Simulation summary

PET-MAD gives the tetragonal Mn₂FeAl₃ (103) surface (P4/mmm) a MLIP molecular adsorption energy of NH₃ (MLIP-relaxed structures) of -0.54 eV.